DFT results

Calculations on rutile GeO2(100) surface in P42/mnm (8.8 Å slab) with GGA-PBE yield an ionisation energy of 8.53 eV. Calculations on SnSi2Ge3(100) surface in I-4m2 (d_slab = 4.1 Å, hydrogen termination) with HSE06@PBE yield an ionisation energy of 5.00 eV. With GGA-PBE, we obtain for 2H-AuAlO2(10-10) surface in P63/mmc (12.7 Å slab) an ionisation energy of 4.89 eV. Calculations on SnGe2SSe2(11-20) surface in P3m1 (5.9 Å slab) with r2SCAN+rVV10 yield an ionisation energy of 4.66 eV.